harmonic transition-state theory on RPBE//rev-vdW-DF2 gives the reaction SiBrI* → SiBr* + I* on Si/Ti-terminated C54-TiSi2(131) (axes a < b < c) (remark: a lower path, on which other bonds change too, may exist; the barrier may be far too high, as the path may not begin at the reactant's lowest pose; the path may not begin at the reactant's pose) a log10 of the reverse rate constant in s⁻¹ at 300 °C, per site at unit coverages of 7.0.
harmonic transition-state theory on optB88-vdW//rev-vdW-DF2 predicts that H$_{2}$(ads) → 2 H(ads) on Rh(111) covered with 3.0 CH$_{2}$CHCH$_{2}$ nm⁻² (supercell area of 1.01 nm²) (remark: the same calculation in rev-vdW-DF2 missed its lab check on clean surfaces' barriers) has a log10 of the reverse rate constant in s⁻¹ at 300 °C, per site at unit coverages of 7.9 and a decadic logarithm of the reactive sticking coefficient at 300 °C in the absence of blocking by the layer of -0.2.
harmonic transition-state theory on RPBE//rev-vdW-DF2 predicts that Al(CH$_{3}$)$_{2}$F* → Al(CH$_{3}$)F* + CH$_{3}$* on Ru(0001) (remark: no saddle, as the path falls straight to the products; a reactant or product has no intact minimum) has a log10 of the reverse rate constant in s⁻¹ at 300 °C, per site at unit coverages of 10.0.
harmonic transition-state theory on r2SCAN+rVV10//rev-vdW-DF2 gives Si$_{3}$H$_{8}$(ads) → SiH$_{3}$SiH$_{2}$(ads) + SiH$_{3}$(ads) on hexagonal MoSi$_{2}$(10$\bar{1}$1) (Si termination) (remark: the same calculation in rev-vdW-DF2 missed its lab check on barriers; a bond is so stretched that an adsorbate may be little more than its pieces; a lower path, on which other bonds change too, may exist; further bonds break past the saddle) a log10 of the reverse rate constant in s⁻¹ at 300 °C, per site at unit coverages of -10.6.
harmonic transition-state theory on RPBE//rev-vdW-DF2 predicts that the reaction CoH* → Co* + H* on Al/Co-terminated CoAl(110) (remark: may include the slab's own magnetism; the program warned about an electronic state) has a log10 of the reverse rate constant in s⁻¹ at 300 °C, per site at unit coverages of 9.0.
harmonic transition-state theory on optB88-vdW//rev-vdW-DF2 predicts that the reaction MoH2Cp2* + H* → MoH2(Cp)* + CpH* on Mo(110) (remark: the same calculation in rev-vdW-DF2 missed its lab check on barriers; the saddle is only one stage's, and another may be higher; DFT didn't follow the whole path) has a log10 of the reverse rate constant in s⁻¹ at 300 °C, per site at unit coverages of 1.7.
harmonic transition-state theory on RPBE//rev-vdW-DF2 predicts that the elementary step Al(Me-amd)Cl2* → AlCl2* + Me-amd* on the Al/Ir-terminated IrAl (110) facet (Me-amd: N,N'-dimethylacetamidinate) (remark: a lower minimum than the products' lies just after the saddle) has a log10 of the reverse rate constant in s⁻¹ at 300 °C, per site at unit coverages of 10.8.
harmonic transition-state theory on RPBE//rev-vdW-DF2 gives the Langmuir–Hinshelwood step Al(CH$_{3}$CH(CH$_{2}$)CH$_{3}$)2* + Ta(CH$_{3}$)$_{3}$Cl$_{2}$* → Al(CH$_{3}$CH(CH$_{2}$)CH$_{3}$)2Cl* + Ta(CH$_{3}$)$_{3}$Cl* on the Al-terminated Al$_{3}$Ta(110) slab (remark: a pose with a barely broken bond is lower; further bonds break past the saddle) a log10 of the reverse rate constant in s⁻¹ at 300 °C, per site at unit coverages of -1.6.
harmonic transition-state theory on optB88-vdW//rev-vdW-DF2 gives the surface reaction AlH(CH$_{3}$)$_{2}$Cl* + TiCl$_{3}$* → Al(CH$_{3}$)$_{2}$Cl* + TiHCl$_{3}$* on the Al-terminated γ-TiAl(110) surface (remark: the same calculation in rev-vdW-DF2 missed its lab check on barriers; the barrier may be far too high, as the path may not begin at the reactant's lowest pose; the path may not begin at the reactant's pose; no saddle, as the path falls straight to the products) a log10 of the reverse rate constant in s⁻¹ at 300 °C, per site at unit coverages of 4.6.
harmonic transition-state theory on RPBE//rev-vdW-DF2 gives the reaction CHCHCHCC* → CHCHCH* + C2* on Si-terminated PtSi(011) (axes b < a < c) a log10 of the reverse rate constant in s⁻¹ at 300 °C, per site at unit coverages of 2.9.
harmonic transition-state theory on r2SCAN+rVV10//rev-vdW-DF2 gives the reaction Ir(MeCp)(chd)* → Ir(cyclo[CH2CHCHCHCHCH])(MeCp)* + H* on Ir(211) (chd: 1,3-cyclohexadiene) (remark: the same calculation in rev-vdW-DF2 missed its lab check on barriers; a pose with a barely broken bond is lower; DFT didn't follow the whole path) a log10 of the reverse rate constant in s⁻¹ at 300 °C, per site at unit coverages of -9.5.
harmonic transition-state theory on RPBE//rev-vdW-DF2 gives SiCl(CH$_{3}$)$_{3}$* → Si(CH$_{3}$)$_{3}$* + Cl* on Co(0001) a log10 of the reverse rate constant in s⁻¹ at 300 °C, per site at unit coverages of 1.5 and a base-10 logarithm of the reactive sticking coefficient at 300 °C of -15.7.
harmonic transition-state theory on RPBE//rev-vdW-DF2 predicts that SiCl$_{2}$I$_{2}$(ads) → SiCl$_{2}$I(ads) + I(ads) on CoSi(100) with mixed Co/Si termination has a log10 of the reverse rate constant in s⁻¹ at 300 °C, per site at unit coverages of -1.5 and a base-10 logarithm of the reactive sticking coefficient at 300 °C of -4.4.
harmonic transition-state theory on RPBE//rev-vdW-DF2 predicts that hydrogen transfer from CH$_{3}$CH$_{2}$C* to the Sc/Si-terminated ScSi(010) surface (c < a < b axis convention) to give CH$_{3}$CHC* and H* has a log10 of the reverse rate constant in s⁻¹ at 300 °C, per site at unit coverages of 5.6.
harmonic transition-state theory on RPBE//rev-vdW-DF2 predicts that the elementary step W((CH$_{3}$)$_{3}$CN)(ads) → W(ads) + (CH$_{3}$)$_{3}$CN(ads) on the W(110) surface (remark: the saddle has no imaginary mode on a rigid slab; the path may not begin at the reactant's pose) has a log10 of the reverse rate constant in s⁻¹ at 300 °C, per site at unit coverages of 2.1.
harmonic transition-state theory on optB88-vdW//rev-vdW-DF2 predicts that the reaction Mo(NH3)Cl2* → MoCl2* + NH3* on Mo/N-terminated β-Mo2N(001) (remark: the same calculation in rev-vdW-DF2 missed its lab check on barriers; the program warned about an electronic state) has a log10 of the reverse rate constant in s⁻¹ at 300 °C, per site at unit coverages of 6.0.
harmonic transition-state theory on r2SCAN+rVV10//rev-vdW-DF2 predicts that SiI$_{2}$OCH(CH$_{2}$N(CH$_{3}$)$_{2}$)(CH$_{3}$)* → SiI$_{2}$* + dmap* on the Ni/Si-terminated NiSi(111) surface (dmap: 1-dimethylamino-2-propoxide) (remark: the same calculation in rev-vdW-DF2 missed its lab check on barriers; the surface itself rearranges; a bond is so stretched that an adsorbate may be little more than its pieces) has a log10 of the reverse rate constant in s⁻¹ at 300 °C, per site at unit coverages of 1.5.
harmonic transition-state theory on optB88-vdW//rev-vdW-DF2 gives SiHOCH$_{3}$* → SiOCH$_{3}$* + H* on the Si-terminated TaSi$_{2}$(10$\bar{1}$2) surface (remark: the same calculation in rev-vdW-DF2 missed its lab check on barriers) a log10 of the reverse rate constant in s⁻¹ at 300 °C, per site at unit coverages of 11.0.
harmonic transition-state theory on RPBE//rev-vdW-DF2 gives the decomposition of adsorbed Al(acac)(CH$_{3}$)$_{2}$ to adsorbed Al(CH$_{3}$)$_{2}$ and an adsorbed acetylacetonate ligand on the Al/Rh-terminated (110) surface of RhAl (acac: acetylacetonate) (remark: only an estimate, as no saddle converged) a log10 of the reverse rate constant in s⁻¹ at 300 °C, per site at unit coverages of 10.6 and a base-10 logarithm of the reactive sticking coefficient at 300 °C of -19.8.
harmonic transition-state theory on rev-vdW-DF2 gives the reaction Cu(Me-amd)* → Cu* + Me-amd* on Al-terminated θ-CuAl2(001) (Me-amd: N,N'-dimethylacetamidinate) (remark: this method missed its lab check on barriers; the surface itself rearranges; no saddle, as the path falls straight to the products) a log10 of the reverse rate constant in s⁻¹ at 300 °C, per site at unit coverages of 6.5.